When acetylacetonate loss Rh(acac)(CO)$_2$* → Rh(CO)$_2$* + acac* over Rh(211) carrying a preadsorbed O layer of 7.9 per nm² (1.78 nm² cell, acac: acetylacetonate) is calculated with harmonic transition-state theory on r2SCAN+rVV10//rev-vdW-DF2 (remark: the same calculation in rev-vdW-DF2 missed its lab check on clean surfaces' barriers; the surface itself rearranges; DFT didn't follow the whole path; the slab's lower magnetic state isn't used; may be too fast, as any rise to the separated fragments isn't counted), the log10 of the forward rate constant in s⁻¹ (200 °C) is 6.4, the log10 of the forward rate constant in s⁻¹ (300 °C) is 7.5, the log10 of the forward rate constant in s⁻¹ (400 °C) is 8.2 and the log10 of the reaction probability per collision from the gas (300 °C, if the layer doesn't block it) is 0.0.

We ran harmonic transition-state theory on RPBE//rev-vdW-DF2 on the surface reaction IrH(PF$_3$)$_4$_ads → IrH(PF$_3$)$_3$_ads + PF$_3$_ads on Ir(111) with a P precoverage of 5.0 × 10¹⁴ atoms/cm² (slab cell with a surface area of 1.61 nm²) (remark: the reactant is unbound in this method, so this means little) and found that its log10 of the forward rate constant in s⁻¹ (200 °C) is -2.4, its log10 of the forward rate constant in s⁻¹ (300 °C) is 0.3 and its log10 of the forward rate constant in s⁻¹ (400 °C) is 2.2.